Compound, Space group, Case, Method, Remark, Result
amorphous InGaZnO4 of low density (5.24 g/cm³), -, "In atom (neighbours O at 2.12, 2.15, 2.16 and 2.25 Å; H at 1.86 Å; nearest metal Zn at 2.97 Å; 1.86 Å from the defect) at an O vacancy holding one H (charge +1; as H on metal; the missing O was bonded to 2 In and 1 Zn; nearest metals In at 2.0 Å, In at 2.1 Å, Zn at 2.2 Å, Zn at 3.1 Å and Ga at 3.2 Å)", r²SCAN ΔSCF, "not checked against measurements; a learned potential made the glass; without the cell's charged background, about 0.2 eV higher per unit of positive charge", In 3d BE shift vs. mean In BE of the defect-free film 0.41 eV
gaseous Si(vinyl)F3, -, -, PBE0-D3(BJ), -, d_Si-C (central atom-ligand bond) 1.824 angstrom; d_Si-F (central atom-ligand bond) 1.577 angstrom; IAO charge on the central Si 1.93 e; QTAIM atomic charge q(Si) at the central atom 3.22 e
gaseous FeCpCl, -, name: chloro(cyclopentadienyl)iron, PBE0-D3(BJ)//ωB97X-D3(BJ), not checked against measurements; a ground state's spin is unsure, adiabatic ionisation potential (AIP) 8.32 eV
reaction Si(CH3)2(N(C(CH3)(NCH3))(CH3))* → Si(CH3)(N(C(CH3)(NCH3))(CH3))* + CH3* on Ni(111), -, -, rev-vdW-DF2, not checked against measurements, "reaction energy relative to isolated adsorbed species, without coadsorbate interactions 0.01 eV"
F occupying the oxygen site in amorphous 1:1:2 In-Ga-Zn oxide, -, "at an O site originally bonded to Zn at 1.97 Å, Zn at 2.07 Å, In at 2.13 Å, In at 2.29 Å", r2SCAN, "a learned potential made the glass; not checked against measurements; one site in one model; in a larger cell the conduction band may take its electrons; the ion has left its site, so it's more like an interstitial near a neutral vacancy; includes a lasting rearrangement of the glass", (+1/-1) CTL below the CBM -1.05 eV
the reaction Ni(tmeda)Cl2* + AlI2* → Ni(tmeda)Cl* + AlClI2* on Al/Ni-terminated NiAl(110), -, tmeda: tetramethylethylenediamine, harmonic transition-state theory on r²SCAN+rVV10//rev-vdW-DF2, the same calculation in rev-vdW-DF2 missed its lab check on barriers; further bonds break past the saddle, "common logarithm of the rate constant of the forward reaction in s⁻¹ per site, at 200 °C and unit coverages 11.9; common logarithm of the rate constant of the forward reaction in s⁻¹ per site, at 300 °C and unit coverages 12.1; common logarithm of the rate constant of the forward reaction in s⁻¹ per site, at 400 °C and unit coverages 12.2"
perovskite SrTiO3 with 1 substitutional Ti_Sr and 1 V_Sr in 8 formula units, -, "lowest arrangement found, stress-free, space group Pm, pseudocubic axes a ≤ b ≤ c, single domain at 0 K and fixed strain", LDA, "the same calculation in r2SCAN+rVV10 missed its lab check; functionals give different space groups; the cell is polar, so this may be a frozen ferroelectric's response; omits the quantum motion that keeps real SrTiO3 non-polar", mean static relative permittivity 80.8; εs along a 156; static permittivity in the b direction 57.2; εc(0) 29.2
the gas-phase reaction Al(CH3CH(CH2)CH3)2(iPr-amd) → Al(CH3CH(CH2)CH3)(iPr-amd)(CH3) + CH3CHCH2, -, "iPr-amd: N,N'-diisopropylacetamidinate", PBE0-D3(BJ), not checked against measurements, ΔH_298K of reaction 90.2 kJ mol⁻¹; entropy change of the reaction at 298 K and 1 bar 199 J/(mol K)
CCHCHCHCCHC* dissociation to CCHCCHCHCC* + H* at the (10-11) surface of ruthenium, -, -, optB88-vdW//rev-vdW-DF2, not checked against measurements, "reaction energy relative to isolated adsorbed species, without coadsorbate interactions 0.15 eV"
MgO, Fm-3m, "Hf on Mg's site, charge +2, no free-carrier scattering", r²SCAN + T-matrix and Boltzmann transport, this method missed its lab check on dopants that give free carriers; the defect's scattering is probably a little low, "κph (T = 300 K, n_def = 1 × 10¹⁷ cm⁻³) 53.7 W/mK; κ_lat(300 K) at a defect concentration of 1×10¹⁸ cm⁻³ 53.4 W/mK; κph (T = 300 K, n_def = 1 × 10¹⁹ cm⁻³) 50.2 W/mK; phononic thermal conductivity at 300 K with 1 × 10²⁰ defects per cubic centimeter 35.7 W/mK; phonon thermal conductivity at 300 K and a defect density of 1 × 10²¹ cm⁻³ 13.3 W/mK"
the reaction CCHCHCCHC* → CHCCHCHC* + C* on Rh(111) precovered with 3.0 I per nm², -, 1.01 nm² cell, harmonic transition-state theory on optB88-vdW//rev-vdW-DF2, the same calculation in rev-vdW-DF2 missed its lab check on clean surfaces' barriers, "base-10 logarithm of the forward reaction rate constant in s⁻¹ at 200 °C -1.1; base-10 logarithm of the forward reaction rate constant in s⁻¹ at 300 °C 1.3; base-10 logarithm of the forward reaction rate constant in s⁻¹ at 400 °C 3.0; log10 of the reverse rate constant in s⁻¹ at 300 °C, per site at unit coverages 1.2"
monoclinic HfO2, P21/c, "La on Hf's site next to interstitial H, net spin 0 μB at charge 0 and 1 μB at charge -1", HISS, one charge is never the lowest (negative U); this method missed its lab check, (0/-1) CTL above the VBM 6.35 eV; (0/-1) CTL below the CBM 0.23 eV
ferroelectric orthorhombic ZrO2, -, Ni(Zr), r2SCAN, -, Ni–O nearest-neighbour bond length for charge +2 1.82 angstrom; nickel displacement from the lattice site in the +2 charge state 0.55 angstrom; Ni–O nearest-neighbour bond length for charge +1 1.88 angstrom; nickel displacement from the lattice site in the +1 charge state 0.40 angstrom; Ni–O nearest-neighbour bond length for charge -4 1.85 angstrom; nickel displacement from the lattice site in the -4 charge state 1.29 angstrom
amorphous In-Ga-O with In:Ga = 1:2, -, "O atom (bonded to 1 In and 3 Ga; 2.87 Å from the defect) at interstitial H (charge -1; as H on metal; nearest metals In at 1.9 Å, In at 1.9 Å, Ga at 2.7 Å, Ga at 2.8 Å and Ga at 3.3 Å)", LAK on r²SCAN geometries, such values missed their lab check; a learned potential made the glass; usually not the lowest form at this charge, oxygen-17 quadrupolar coupling C_Q 3.18 MHz
adsorbed SiCl4 on unpassivated Si(100) with a p(2×2) buckled-dimer reconstruction, -, "coverage 0.85 per nm², intact", r²SCAN+rVV10, "at best metastable, as a reacted form is lower in r2SCAN+rVV10", net Bader charge of the adsorbate -0.03 e; vacuum level shift upon adsorption -0.26 eV
"(Ca, Hf)-codoped w-AlN with Ca on 8.33% and Hf on 8.33% of cation sites", -, "(0001) film at -1% biaxial strain, one quasi-random Al40Ca4Hf4N48 cell", r2SCAN, the same calculation in r2SCAN+rVV10 missed its lab check, "thickness-extensional coupling factor squared, k_t² 6.5 %"